At the r2SCAN+rVV10 level, GdPuBr6 (space group C2) shows a heat of formation of -1.99 eV atom⁻¹.

According to DFT (r2SCAN), TiCu4Sn (space group F-43m) has a heat of formation of -0.03 eV atom⁻¹.

At the r2SCAN+rVV10 level, FrNaCdS2 (space group I-4m2) shows a heat of formation of -1.15 eV atom⁻¹.

According to r2SCAN+rVV10, Ca6Bi3As (space group P2_1/c) has a heat of formation of -1.08 eV atom⁻¹.

At the DFT (r2SCAN) level, Mg3Sc2TaN6 (space group C2/m) shows a heat of formation of -1.44 eV atom⁻¹.

At the DFT (r2SCAN) level, CaScIO6 (space group P-31c) shows a heat of formation of -2.08 eV atom⁻¹.

According to r2SCAN+rVV10, Ba3Sb4O (space group P21/c) has a heat of formation of -1.41 eV atom⁻¹.

According to DFT (r2SCAN), CaMgAg (space group Pnma) has a heat of formation of -0.27 eV atom⁻¹.

At the DFT (r2SCAN) level, Ir5Ga2Si (space group Pbam) shows a heat of formation of -0.42 eV atom⁻¹.

According to r2SCAN+rVV10, Rb3PaU2Se6 (space group C2/m) has a heat of formation of -1.59 eV atom⁻¹.

According to DFT (r2SCAN), NbMnSn4 (space group P6_222) has a heat of formation of -0.06 eV atom⁻¹.

At the r2SCAN+rVV10 level, CeYAs2 (space group R-3m) shows a heat of formation of -1.77 eV atom⁻¹.

According to DFT (r2SCAN), Sc2MgCo (space group P4/mmm) has a heat of formation of -0.23 eV atom⁻¹.

At the DFT (r2SCAN) level, Ba8GaGe2 (space group C2/m) shows a heat of formation of -0.39 eV atom⁻¹.

According to r2SCAN+rVV10, Sr2BiI (space group R-3m) has a heat of formation of -1.47 eV atom⁻¹.

According to DFT (r2SCAN), YRh5Si2 (space group Immm) has a heat of formation of -0.83 eV atom⁻¹.

According to r2SCAN+rVV10, Pd2VTe6 (space group Pnnm) has a heat of formation of -0.34 eV atom⁻¹.

At the DFT (r2SCAN) level, La2MnAuC (space group P4/mmm) shows a heat of formation of -0.47 eV atom⁻¹.

At the r2SCAN+rVV10 level, BaCu2SiSe4 (space group I222) shows a heat of formation of -0.87 eV atom⁻¹.

According to DFT (r2SCAN), La4Al3Si (space group Pmm2) has a heat of formation of -0.53 eV atom⁻¹.

At the DFT (r2SCAN) level, Nb14FePt (space group P4/mmm) shows a heat of formation of -0.10 eV atom⁻¹.

At the DFT (r2SCAN) level, Mg2Pd3Ag2 (space group R-3m) shows a heat of formation of -0.37 eV atom⁻¹.

At the r2SCAN+U level, CuMg(SeO3)2 (space group C2/m) shows a heat of formation of -1.34 eV atom⁻¹.

At the r2SCAN+rVV10 level, K2Au2SnS4 (space group P-1) shows a heat of formation of -0.78 eV atom⁻¹.

According to DFT (r2SCAN), FrPb(CO3)F (space group P-6m2) has a heat of formation of -1.89 eV atom⁻¹.

At the DFT (r2SCAN) level, IrPd2Ga8 (space group C2/m) shows a heat of formation of -0.34 eV atom⁻¹.

According to DFT (r2SCAN), TiNbSn (space group I4/mmm) has a heat of formation of -0.29 eV atom⁻¹.

According to DFT (r2SCAN), Sr6Ag3Ge5 (space group Cm) has a heat of formation of -0.58 eV atom⁻¹.

According to r2SCAN+rVV10, Ba3Sr3Bi2N2 (space group P6_3/mmc) has a heat of formation of -1.09 eV atom⁻¹.

According to DFT (r2SCAN), Ba8RhPt2Ag (space group P2/m) has a heat of formation of -0.46 eV atom⁻¹.

At the DFT (r2SCAN) level, TaRuGe (space group P-6m2) shows a heat of formation of -0.36 eV atom⁻¹.

At the DFT (r2SCAN) level, CuMg3O4 (space group Pm-3m) shows a heat of formation of -2.39 eV atom⁻¹.